At the r2SCAN level, Zr6Fe6Co16Al (Fm-3m) shows a net magnetic moment of 1.16 μB/atom.
According to r2SCAN, Be2(BO3)Cl (R-3c) has a density of 2.11 g/cm³, an energy above competing phases of -55 meV/atom and a cohesive energy of 5.98 eV/atom.
According to r2SCAN+rVV10, HgTl2GeSe4 (I-42m) has a formation energy of -0.40 eV/atom.
At the r2SCAN+U level, Ba4ZnTiOs2O12 (R-3m) shows a formation energy of -2.53 eV/atom.
Experiment gives CsB3O5 (P212121) a density of 3.357 g/cm³ (single crystal, calculated from X-ray cell). According to PBE, cesium triborate (Fdd2) has a density of 2.97 g/cm³, an energy above competing phases of 27 meV/atom and a cohesive energy of 6.29 eV/atom.
According to r2SCAN+rVV10, beryllium perrhenate (P-3m1) has a volume of 13.6 Å³/atom.
According to r2SCAN, VMo2P3 (P-6m2) has a formation energy of -0.76 eV/atom.
At the r2SCAN+rVV10 level, Hf3TeSe6 (P21/m) shows a volume of 25.4 Å³/atom.